First-principles data

Within DFT-r2SCAN, heavily doped GaAs (F-43m) with 1.56% substitution of Ga by C ([C] = 3.4×10²⁰ cm⁻³) (periodic array of neutral dopants, at the undoped r2SCAN lattice, no spin-orbit coupling) (remark: not checked against measurements; its carriers are neither clearly free nor bound) is found to have a ratio of doped to pristine conduction band velocity where E$_{F}$ would lie with one electron per dopant, corrected for the array's zone folding of 0.75, an unfolded CB spectral weight at E$_{F}$ assuming 1 e⁻ per dopant of 84 %, a C-projected weight of the conduction band at the E$_{F}$ expected for one electron per dopant of 3.6 % and a wavefunction weight of the undoped conduction band on the replaced atom, at the nominal Fermi level for one electron per impurity atom of 0.9 %.

Within HSE06 on r2SCAN geometries, In$_{2}$O$_{3}$:Lu (Ia-3, 6.25% of In sites, [Lu] = 1.9×10²¹ cm⁻³) (periodic array of neutral dopants, site beside 6 O, at the undoped r2SCAN lattice, site symmetry 2, no spin-orbit coupling) (remark: not checked against measurements; another form is close in energy, and other methods may prefer it) is found to have a ratio of doped to pristine conduction band velocity where E$_{F}$ would lie with one electron per dopant, corrected for the array's zone folding of 0.99, an unfolded CB spectral weight at E$_{F}$ assuming 1 e⁻ per dopant of 97 %, a Lu-projected weight of the conduction band at the E$_{F}$ expected for one electron per dopant of 1.4 % and a wavefunction weight of the undoped conduction band on the replaced atom, at the nominal Fermi level for one electron per impurity atom of 3.2 %.

hexagonal SiC (4H, P6₃mc) containing 3.8×10²⁰ Ge atoms/cm³ in place of 0.781% of the Si atoms (periodic array of neutral dopants, site beside 4 C (hexagonal), at the undoped r2SCAN lattice, site symmetry 3m, no spin-orbit coupling) was studied in DFT-r2SCAN (remark: not checked against measurements; another form is close in energy, and other methods may prefer it), where its ratio of doped to pristine conduction band velocity where E$_{F}$ would lie with one electron per dopant, corrected for the array's zone folding equals 0.99, its unfolded CB spectral weight at E$_{F}$ assuming 1 e⁻ per dopant equals 99 %, its Ge-projected weight of the conduction band at the E$_{F}$ expected for one electron per dopant equals 0.4 % and its wavefunction weight of the undoped conduction band on the replaced atom, at the nominal Fermi level for one electron per impurity atom equals 0.6 %.

Mo-doped β-Ga$_{2}$O$_{3}$ (C2/m, 8.33% of Ga sites substituted, 3.2×10²¹ cm⁻³) (periodic array of neutral dopants, site beside 6 O, at the undoped r2SCAN lattice, no spin-orbit coupling) was studied in DFT-r2SCAN (remark: not checked against measurements), where its ratio of doped to pristine conduction band velocity where E$_{F}$ would lie with one electron per dopant, corrected for the array's zone folding equals 0.90, its unfolded CB spectral weight at E$_{F}$ assuming 1 e⁻ per dopant equals 86 %, its Mo-projected weight of the conduction band at the E$_{F}$ expected for one electron per dopant equals 7.2 % and its wavefunction weight of the undoped conduction band on the replaced atom, at the nominal Fermi level for one electron per impurity atom equals 4.0 %.

3C-SiC (space group F-43m) with 1.56% of the C atoms replaced by Ge (7.6×10²⁰ cm⁻³) (periodic array of neutral dopants, at the undoped r2SCAN lattice, no spin-orbit coupling) was studied in DFT-r2SCAN (remark: not checked against measurements), where its ratio of doped to pristine conduction band velocity where E$_{F}$ would lie with one electron per dopant, corrected for the array's zone folding equals 1, its unfolded CB spectral weight at E$_{F}$ assuming 1 e⁻ per dopant equals 96 %, its Ge-projected weight of the conduction band at the E$_{F}$ expected for one electron per dopant equals 1.4 % and its wavefunction weight of the undoped conduction band on the replaced atom, at the nominal Fermi level for one electron per impurity atom equals 0.4 %.

silicon (space group Fd-3m) substitutionally doped with carbon to 9.2×10²⁰ atoms/cm³ (1.85 atomic percent) (periodic array of neutral dopants, at the undoped r2SCAN lattice, no spin-orbit coupling) was studied in LAK on r2SCAN geometries (remark: not checked against measurements), where its ratio of doped to pristine conduction band velocity where E$_{F}$ would lie with one electron per dopant, corrected for the array's zone folding equals 0.94, its unfolded CB spectral weight at E$_{F}$ assuming 1 e⁻ per dopant equals 91 %, its C-projected weight of the conduction band at the E$_{F}$ expected for one electron per dopant equals 3.5 % and its wavefunction weight of the undoped conduction band on the replaced atom, at the nominal Fermi level for one electron per impurity atom equals 1.9 %.

Within LAK on r2SCAN geometries, In$_{2}$O$_{3}$ (cubic, Ia-3) with a substitutional Hf content of 9.5×10²⁰/cm³ (3.12% of In lattice sites) (periodic array of neutral dopants, site beside 6 O, at the undoped r2SCAN lattice, site symmetry 2, no spin-orbit coupling) (remark: not checked against measurements; another form is close in energy, and other methods may prefer it) is found to have a folding-corrected band slope dE/dk at the Fermi surface relative to the undoped band's of 0.98, a Bloch spectral weight of the unfolded band at the Fermi level E$_{F}$ of 98 %, a Hf-projected weight of the band at E$_{F}$ of 0.6 % and a projection of the pristine host band onto the atom the dopant replaces, at the Fermi surface of 1.7 %.

substitutional Si_(1−x)Te_x (Fd-3m, x = 3.12%, [Te] = 1.5×10²¹ cm⁻³) (periodic array of neutral dopants, at the undoped r2SCAN lattice, no spin-orbit coupling) was studied in HSE06 on r2SCAN geometries (remark: not checked against measurements; the mass is rough, as the band is strongly mixed), where its folding-corrected band slope dE/dk at the Fermi surface relative to the undoped band's equals 1.

Within DFT-r2SCAN, heavily doped InAs (F-43m) with 3.7% substitution of In by Cd ([Cd] = 6.6×10²⁰ cm⁻³) (periodic array of neutral dopants, at the undoped r2SCAN+rVV10 lattice, no spin-orbit coupling) (remark: not checked against measurements) is found to have a folding-corrected band slope dE/dk at the Fermi surface relative to the undoped band's of 0.99, a Bloch spectral weight of the unfolded band at the Fermi level E$_{F}$ of 94 %, a Cd-projected weight of the band at E$_{F}$ of 3.0 % and a projection of the pristine host band onto the atom the dopant replaces, at the Fermi surface of 1.0 %.

Ge (Fd-3m) with N on 0.463% of the Ge sites (2.0×10²⁰ cm⁻³) (periodic array of neutral dopants, at the undoped r2SCAN lattice, no spin-orbit coupling, conduction band edge taken at L) was studied in DFT-r2SCAN (remark: not checked against measurements), where its ratio of doped to pristine conduction band velocity where E$_{F}$ would lie with one electron per dopant, corrected for the array's zone folding equals 0.79, its unfolded CB spectral weight at E$_{F}$ assuming 1 e⁻ per dopant equals 77 %, its N-projected weight of the conduction band at the E$_{F}$ expected for one electron per dopant equals 1.8 % and its wavefunction weight of the undoped conduction band on the replaced atom, at the nominal Fermi level for one electron per impurity atom equals 0.5 %.

GaN (space group P63mc) doped with 1.2×10²¹ cm⁻³ Ge (2.78% of the N sublattice) (periodic array of neutral dopants, at the undoped r2SCAN lattice, no spin-orbit coupling) was studied in LAK on r2SCAN geometries (remark: not checked against measurements), where its band velocity relative to the undoped band's (corrected for the array's band folding, valence band, at the level that one hole per dopant would reach) equals 0.96, its unfolded valence-band spectral weight retained at the filling level for one hole per dopant atom equals 69 %, its share of the band on Ge (valence band, at the level that one hole per dopant would reach) equals 0.4 % and its share of the band on the replaced atom before doping (valence band, at the level that one hole per dopant would reach) equals 2.1 %.

Br-doped SnO$_{2}$ (P42/mnm, 2.08% of O sites substituted, 1.1×10²¹ cm⁻³) (periodic array of neutral dopants, at the undoped r2SCAN lattice, site symmetry m, no spin-orbit coupling) was studied in LAK on r2SCAN geometries (remark: not checked against measurements; another form is close in energy, and other methods may prefer it), where its folding-corrected band slope dE/dk at the Fermi surface relative to the undoped band's equals 1, its Bloch spectral weight of the unfolded band at the Fermi level E$_{F}$ equals 95 %, its Br-projected weight of the band at E$_{F}$ equals 1.6 % and its projection of the pristine host band onto the atom the dopant replaces, at the Fermi surface equals 0.9 %.

Within LAK on r2SCAN geometries, B-doped β-Ga$_{2}$O$_{3}$ (C2/m, 4.17% of Ga sites substituted, 1.6×10²¹ cm⁻³) (periodic array of neutral dopants, site beside 4 O, at the undoped r2SCAN lattice, site symmetry m, no spin-orbit coupling) (remark: not checked against measurements; another form is close in energy, and other methods may prefer it) is found to have a ratio of doped to pristine conduction band velocity where E$_{F}$ would lie with one electron per dopant, corrected for the array's zone folding of 0.98, an unfolded CB spectral weight at E$_{F}$ assuming 1 e⁻ per dopant of 93 %, a B-projected weight of the conduction band at the E$_{F}$ expected for one electron per dopant of 0.5 % and a wavefunction weight of the undoped conduction band on the replaced atom, at the nominal Fermi level for one electron per impurity atom of 2.1 %.

Within HSE06 on r2SCAN geometries, B-doped 3C-SiC (F-43m) with 3.12% of the C sites substituted (1.5×10²¹ cm⁻³) (periodic array of neutral dopants, at the undoped r2SCAN lattice, no spin-orbit coupling) (remark: not checked against measurements; its carriers are neither clearly free nor bound) is found to have a band velocity relative to the undoped band's (corrected for the array's band folding, valence band, at the level that one hole per dopant would reach) of 0.99, an unfolded valence-band spectral weight retained at the filling level for one hole per dopant atom of 63 %, a share of the band on B (valence band, at the level that one hole per dopant would reach) of 14 % and a share of the band on the replaced atom before doping (valence band, at the level that one hole per dopant would reach) of 2.3 %.

Within DFT-r2SCAN, GaN (P63mc) with Ge on 2.78% of the Ga sites (1.2×10²¹ cm⁻³) (periodic array of neutral dopants, at the undoped r2SCAN lattice, no spin-orbit coupling) (remark: not checked against measurements) is found to have a folding-corrected band slope dE/dk at the Fermi surface relative to the undoped band's of 1, a Bloch spectral weight of the unfolded band at the Fermi level E$_{F}$ of 96 %, a Ge-projected weight of the band at E$_{F}$ of 3.0 % and a projection of the pristine host band onto the atom the dopant replaces, at the Fermi surface of 1.0 %.

Within HSE06 on r2SCAN geometries, In$_{2}$O$_{3}$ (cubic, Ia-3) with a substitutional Zr content of 9.5×10²⁰/cm³ (3.12% of In lattice sites) (periodic array of neutral dopants, site beside 6 O, at the undoped r2SCAN lattice, site symmetry 2, no spin-orbit coupling) (remark: not checked against measurements; another form is close in energy, and other methods may prefer it) is found to have a folding-corrected band slope dE/dk at the Fermi surface relative to the undoped band's of 0.99, a Bloch spectral weight of the unfolded band at the Fermi level E$_{F}$ of 98 %, a Zr-projected weight of the band at E$_{F}$ of 0.4 % and a projection of the pristine host band onto the atom the dopant replaces, at the Fermi surface of 1.6 %.